PBEsol run on CdB₂O₄ in Cccm, -1.6% uniaxial strain parallel to [100] finished: ε_s = 11.2
rVV10 run on Ga₂Ag₂S₃Se in R3m finished: E_f = -0.17 eV per atom
HSE06 run on In2PSb in R3m, at 1.5 GPa finished: theoretical band gap E_g = 0.00 eV
PET-MAD-S 1.6 (machine-learned potential) run on HgCs₂ClBr₃ in Immm finished: atomic volume = 39.3 Å³ per atom
PBEsol run on MoW₂Ta₂ in C2/m finished: Debye temperature from elastic wave velocities = 330.7 K
r²SCAN run on LaHS₂ in P2₁/m, -3% uniaxial strain parallel to [100] finished: theoretical minimum direct energy gap = 2.829 eV
HSE06 run on Co₂WB₄ in Immm finished: electronic density of states near the Fermi level (within about 0.2 eV) = 0.162 states/eV per atom
v2-sregTM run on Hf₃Sr₂O₈ in C2/m, at a pressure of 1.5 GPa finished: theoretical minimum direct energy gap = 4.642 eV
HSE06 run on SiPdGe in P6̄2m finished: theoretical band gap E_g = 0.00 eV
Stillinger-Weber (force field) run on Zn₂Cd₃Se₂Te₃ in Imm2, (010) plane strained biaxially by +2% finished: E_strain = 6.173 meV/atom, direction-averaged in-plane stress σ_ip (positive for tension) = 1.687 GPa
TM run on ScGeSb in P4/nmm finished: atomic volume = 20.7 Å³ per atom
vdW-DF2 run on NbHfCS in P6̄m2 finished: atomic volume = 15.4 Å³ per atom
r2SCAN+D3(BJ) run on NbOIBr in P1 finished: average electron effective mass = 1.01 m_0
PBEsol run on Zn₃Si in Pmmm finished: E_f = 0.15 eV per atom
PET-OMat-S (machine-learned potential) run on GaIn₂P₂Sb in I4̄m2 finished: elastic stiffness c44 = 30.04 GPa, polycrystalline Poisson's ratio ν (Hill average) = 0.296, Vickers hardness predicted by an empirical model = 3.691 GPa, polycrystalline longitudinal elastic wave velocity v_l = 4.168 km s⁻¹, polycrystalline shear wave velocity = 2.242 km s⁻¹, Debye temperature from elastic wave velocities = 246.9 K
BLYP run on Ba₂H₃Br in P3̄m1 finished: E_f = -1.04 eV per atom